KCrSe2 in R-3m, (0001) biaxial strain, ε = +1.5%
functional: PW91
maximum site-projected spin moment: 3.144 μ_B

AlCrO3 in R3c
functional: HSE06
maximum site-projected spin moment: 2.939 μ_B

NaMnVF6 in P42nm, (001) biaxial strain, ε = +1%
functional: LAK
maximum site-projected spin moment: 4.603 μ_B

Cu2MnBr6, freestanding sheet, keeping the Cu2ReBr6 lattice
functional: PBE
remark: doubtful
maximum site-projected spin moment: 3.371 μ_B

Rb3NiF6 in P-1
functional: PBE+U
maximum site-projected spin moment: 2.330 μ_B

spinel manganese(II) chromite, keeping the CuCr2O4 lattice
functional: PBEsol
maximum site-projected spin moment: 3.609 μ_B

La2FeAlO6 in P4/mmm, under 20 GPa pressure
functional: PBE+U
remark: doubtful
maximum site-projected spin moment: 4.029 μ_B

FeZnAsCl in Cm, (001) biaxial strain, ε = -2.4%
functional: LDA
maximum site-projected spin moment: 3.102 μ_B